First-principles data

When Cd2ZrScBi2 (space group P-4m2) is calculated with vdW-DF-cx (remark: doubtful: it includes the strain energy of another functional's geometry), the ΔH$_{mix}$ relative to CdScBi (P4/nmm) and CdZrBi (P4/nmm) is 28.50 meV per atom.

We ran vdW-DF-cx on tetragonal Bi$_{4}$Sc$_{3}$ZrCd$_{4}$ (space group I-42m) (remark: doubtful: it includes the strain energy of another functional's geometry) and found that its ΔH$_{mix}$ relative to CdScBi (P4/nmm) and CdZrBi (P4/nmm) is 15.83 meV per atom.